{"formula": "ordered In₀.₁₂₅Ga₀.₈₇₅Te₀.₂₅Se₀.₇₅", "sg": "P1, #1", "xc": "PBEsol+D3(BJ)", "calculated maximum gap around the Fermi energy [eV]": 0.244, "calculated E_LUMO − E_HOMO [eV]": 0.244}
{"formula": "InNb₄C₂O", "sg": "P6̄m2, #187", "case": "point defect v_In[0], 32-atom supercell, referenced to the pure elements", "xc": "WC", "remark": "doubtful: it includes the strain energy of another functional's geometry", "formation energy [eV]": 2.04}
{"formula": "Cd2Zn3S2Se3", "sg": "R3m", "case": "(11-20) surface, 4.0 Å film", "xc": "HISS", "calculated energy gap [eV]": 3.62}
{"formula": "HfSnS2Te2", "sg": "P3m1", "xc": "HISS", "average DOS within approximately ±0.4 eV of the Fermi level [states/eV per atom]": 0.161}
{"formula": "Ag2HgSnS3Se", "sg": "Cm", "case": "O substituting for S (site 1 of 2), 1 in 12", "xc": "HSE03", "calculated maximum gap around the Fermi energy [eV]": 0.514, "calculated E_LUMO − E_HOMO [eV]": 0.514}
{"formula": "ordered Mg₀.₅Zn₀.₅Te (001)", "sg": "Pnma, #62", "case": "film thickness 11.5 Å", "xc": "hybrid DFT (HSE06)", "calculated minimum direct band gap [eV]": 2.586}
{"formula": "ZrTiAu6", "sg": "C2/m", "case": "Hf substituting for Zr, 1 in 4", "xc": "DFT-PBEsol", "average DOS within approximately ±0.4 eV of the Fermi level [states/eV per atom]": 0.606}
{"formula": "Ba₃As", "sg": "R3̄m, #166", "xc": "PET-OMat-S (machine-learned potential)", "C44 [GPa]": 2.81, "ν_H": 0.323, "longitudinal wave velocity of the polycrystalline aggregate [km s⁻¹]": 2.289, "transverse wave speed c_T in a polycrystalline solid [km s⁻¹]": 1.171, "θ_D from elastic constants [K]": 101.2}
{"formula": "SnTi₂ZrZn₂O₁₀", "sg": "Cm, #8", "xc": "rigid-ion Morse (force field)", "transverse wave speed c_T in a polycrystalline solid [km s⁻¹]": 3.845, "θ_D from elastic constants [K]": 551.6}
{"formula": "Pb₇SSe₂Te₄", "sg": "P1, #1", "case": "point defect Bi_Te (site 4 of 4), 1/8 substitution", "xc": "hybrid DFT (HSE06)", "calculated maximum gap around the Fermi energy [eV]": 0.534, "calculated E_LUMO − E_HOMO [eV]": 0.000}
{"formula": "VY₂AsO₈", "sg": "I4̄m2, #119", "xc": "mBEEF", "harmonic average of the effective mass of holes over crystal directions [m0]": 4.130}
{"formula": "ordered MgS₀.₅Se₀.₅ (010)", "sg": "Pmmn, #59", "case": "film thickness 10.6 Å", "xc": "DFT (LDA)", "remark": "doubtful: it includes the strain energy of another functional's geometry", "surface energy per unit area [J m⁻²]": 0.58}
{"formula": "InSc₄Y₃N₈", "sg": "R3m, #160", "xc": "DFT-PBEsol", "calculated maximum gap around the Fermi energy [eV]": 0.215, "calculated E_LUMO − E_HOMO [eV]": 0.215}
{"formula": "Zr₆NO", "sg": "P3̄1c, #163", "case": "point defect F_O, 1/4 substitution", "xc": "SevenNet-0 (machine-learned potential)", "substitutional energy [eV]": 1.80}
{"formula": "ordered Mg₀.₅Cd₀.₂₅Zn₀.₂₅Se (010)", "sg": "Cm, #8", "case": "film thickness 10.4 Å", "xc": "mBEEF", "valence band maximum below the vacuum level [eV]": 6.46}
{"formula": "A15 AuNb₃", "xc": "AM05", "average DOS within approximately ±0.4 eV of the Fermi level [states/eV per atom]": 1.182}